First-principles data

Crystal  Space group  Case  Method  Remark  Result
hydroxylated wurtzite ZnO(0001), with 5.6 bridging OH per nm²  -  surface Zn atom (bonded to 4 O, and to Cl of the adsorbate; 1.0 Å below the adsorbate-free surface's top heavy atom) beside the adsorbed product of the step O-H* + MoO2Cl2 → O-MoO2Cl* + HCl, coverage 0.92 per nm²  r2SCAN ΔSCF on r2SCAN+rVV10 geometries  its lab check passed, but had no case like this; the slab has an unscreened polarization field; the slab's own field lowers the top's lines by roughly 0.2 eV against the substrate's; its calibration, in a metal, may not carry over; the product may have lower forms  binding energy E_b of the zinc 2p3/2 level with respect to the vacuum level of the surface without adsorbates (calibrated to one measured line) 1024.45 eV
monoclinic HfO₂  -  Cᵢ, spin magnetic moments of 1 and 0 μB in charge states +1 and 0, respectively  DD-r2SCAN  -  (0/1+) donor level above the valence band 4.20 eV; (0/1+) donor level below the conduction band 2.38 eV
the gas-phase dissociation NEt3⁺ → CH3CH2N(CH2CH2)CH2CH3 + H⁺  -  parent molecule: triethylamine  ωB97M-V//ωB97X-D3(BJ)  not checked against measurements  0 K dissociation energy 10.38 eV
tetragonal (P42/nmc) HfO₂:La with La at a cation-site fraction of 12.5% and compensating V_O at an O-site fraction of 3.12%  -  epitaxially strained to the (111) plane of the polar phase at 0% biaxial strain, in its own lowest-energy orientation, single Hf₂₈La₄O₆₂ SQS  r2SCAN+rVV10  the tetragonal cell is distorted, and is tetragonal only on average; nearer to cubic than to tetragonal  ECN of La 7.6; mean bond length of lanthanum atoms 2.443 angstrom; ECN of Hf 6.6; mean bond length of hafnium atoms 2.134 angstrom; ECN of O 3.3; mean bond length of oxygen atoms 2.150 angstrom
a-Si₂N₂O  -  one triplet O2 molecule, most stable site in a single supercell, center 3.23 Å from the nearest unperturbed host atom, shortest guest–host distance d(O–O) = 3.07 Å, static  r2SCAN+rVV10  a learned potential made the glass; the search can miss sites where the gas takes an electron or reacts  Bader charge q_mol of the molecule -0.03 e; fraction of the free-molecule spin retained on the molecule 0.99; separation of the bonded atoms in the molecule 1.226 angstrom; maximum atomic displacement of the glass 0.01 angstrom; host strain energy 0.00 eV
diamond cubic Si  Fd3̄m  S_Si-As_Si, charge +1, atom: As with 3 Si at 2.37 Å, part of the defect  HSE06 ΔSCF on r2SCAN geometries  such values missed their lab check; one k-point can split like atoms by about 0.3 eV  As 3d binding energy minus that of arsenic substituting for silicon in charge state +1 -1.18 eV
CN adsorbed on hydroxylated α-Al2O3(0001), with 15.3 bridging OH per nm²  -  coverage 0.73 per nm², intact  r2SCAN+rVV10  not checked against measurements  E_ad (negative values indicate attraction to the surface) -1.17 eV
RuH₂(PF₃)₂/RuAl(100) (Al-terminated, Al precoverage 7.4 nm⁻²)  -  in-plane cell area 1.07 nm²  r2SCAN+rVV10//rev-vdW-DF2  the same calculation in rev-vdW-DF2 missed its lab check on clean surfaces  ΔE_f [Ru(s), HF(g), PH₃(g), H₂(g) reference] -7.19 eV